β-phase Si3N4 (10-10) surface with areal densities of 4.5 NH2/nm² and 4.5 NH/nm², loss peak (mostly the scissor of NH2 bonded to Si) in the infrared difference spectrum (after less before, reacting groups only, field normal to the surface, 20 cm-1 line width) of the step N-H* + SiMe3(NMe2) → N-SiMe3* + HNMe2, 1.3 nm² cell by r²SCAN+rVV10 (remark: such values missed their lab check in r2SCAN+rVV10; the product may have lower forms) -> ω_harm 1584 cm⁻¹
3C-carborundum [F-43m], Zn incorporated on the Si sublattice, 3C polytype, charge -1, spin 1/2, about C3v symmetry, nucleus: C with 3 Si at 1.86 Å and 1 Zn at 2.19 Å, with the most spin by DD-PBE0 on HSE06 geometries -> isotropic HFCC for ¹³C 47.6 MHz, axial component b of the carbon-13 hyperfine tensor (A∥ = a + 2b) 44.9 MHz, ∫(ρ↑ − ρ↓) dV over the atom's Voronoi cell 0.473 electrons
GaSb (F-43m) at a substitutional Te doping level of 5.5×10²⁰ cm⁻³ (Sb-site dopant fraction x = 3.12%), periodic array of neutral dopants, at the undoped r2SCAN+rVV10 lattice, no spin-orbit coupling by r²SCAN (remark: not checked against measurements; the sampled k-points may miss some valleys) -> Fermi energy EF above the conduction-band minimum (CBM) 0.534 eV
an O vacancy near the interface of amorphous SiO2 on β-Ga2O3(-201), 6.1 Å into the β-Ga2O3 from interface 2, at a site bonded to 4 Ga by HISS (remark: one site in one model; a metastable level in HSE06; the same calculation in HSE06 missed its lab check) -> (+1/0) charge transition level above the VBM of β-Ga2O3 3.30 eV
a-In-Zn-O (cation ratio In:Zn = 2:1), O atom (bonded to 3 In and 1 Zn; 3.59 Å from the defect) at interstitial H (charge +1; as a hydroxyl; nearest metals Zn at 2.4 Å, Zn at 2.5 Å, In at 2.6 Å, Zn at 2.6 Å and Zn at 3.0 Å) by HSE06 on r²SCAN geometries (remark: such values missed their lab check; a learned potential made the glass; the sign means little, as η is near 1) -> ¹⁷O quadrupolar coupling constant C_Q 1.37 MHz
bixbyite scandium(III) oxide, complex formed by an O vacancy defect and Al incorporated on the Sc sublattice, charge +2, C1 symmetry by r²SCAN (remark: the structure may be metastable in r2SCAN) -> mean separation of the defect's aluminum atom from 3 neighbouring oxygen atoms 1.872 Å, total spin magnetic moment 0 μB
indium gallium zinc oxide (InGaZnO4) [P2/m], complex formed by an O self-interstitial and Al incorporated on the Ga sublattice, with its cations ordered, net spin 1 μB at charge -1 and 0 μB at charge -2, in a metastable form at charge -2 by HSE06 + one-dimensional multiphonon theory (remark: one charge is never the lowest (negative U); the pair isn't bound at some charges; one vibration describes it poorly; such values missed their lab check badly, and real capture can be far faster) -> direct nonradiative multiphonon electron capture cross section at T = 300 K, initial charge state -1 1.9e-20 cm², direct nonradiative multiphonon electron capture cross section at T = 150 K, initial charge state -1 4.4e-24 cm², direct nonradiative multiphonon electron capture cross section at T = 450 K, initial charge state -1 4.7e-19 cm², nonradiative electron capture coefficient at 300 K, direct multiphonon emission, for a center initially in charge state -1 4.5e-13 cm³/s, Eσ for electron capture near 300 K, initial charge state q = -1 0.24 eV
SiH2CH3–H bond-breaking step SiH3CH3* → SiH2CH3* + H* on Si-terminated Mo3Si(110) with 3.0 CO nm⁻² preadsorbed, 1.35 nm² cell by harmonic transition-state theory on r²SCAN+rVV10//rev-vdW-DF2 (remark: the same calculation in rev-vdW-DF2 missed its lab check on clean surfaces' barriers) -> log10 k_fwd (s⁻¹) at 200 °C 11.6, log10 k_fwd (s⁻¹) at 300 °C 11.7, log10 k_fwd (s⁻¹) at 400 °C 11.8, log10 kb (s⁻¹ per site, unit coverages) at 300 °C 10.1, log10 of the probability of reaction per impinging gas molecule at 300 °C, provided the layer does not block it 0.0
gaseous Y(OH)(OiPr)2, name: hydroxodiisopropoxoyttrium by binary-encounter-Bethe (BEB) theory on Hartree-Fock orbitals with an ωB97M-V threshold (remark: not checked against measurements) -> maximum total ionisation cross section by electron impact 25.1 Å², electron energy at the ionization cross section maximum 81 eV
activated complex for fluorine diffusion into the silicon-terminated (111) face of NiSi2, the most weakly bound atom of an adsorbed layer of 9.8 F atoms/nm² (5 per cell), with the others left on the surface, between its most stable site up to 2.58 Å deep and that 2.58 to 5.16 Å deep by rev-vdW-DF2 (remark: a whole plane shifted sideways, so it may depend on the slab's size) -> ν⊥(F) (lower of two modes perpendicular to the path, fixed host) 275 cm⁻¹, higher of the two F vibrational frequencies perpendicular to the path (host atoms fixed) 435 cm⁻¹
monoclinic ZrO2 [P21/c], C on O's site next to Ge on Zr's site, charge -1, spin 1/2, on the O site with 4 Zr at a mean 2.21 Å, about C1 symmetry, nucleus: Zr with 6 O at 2.02 to 2.34 Å and 1 C at 2.32 Å, 2.32 Å from the atom with the most spin by r²SCAN on HSE06 geometries (remark: this charge is never the stable one; the isotropic part is numerically unsure by about 3 MHz; the isotropic part lacks core polarization; in a test radical the isotropic part was over 25% off the all-electron value) -> isotropic ⁹¹Zr HFCC -12.1 MHz
Co_Mo+V_Se defect complex in free-standing 2H-MoSe2 single layer by HSE (remark: a hybrid suits the metal reservoir poorly; not checked against measurements) -> formation energy when neutral (from hcp Co, bcc Mo and solid Se) 4.91 eV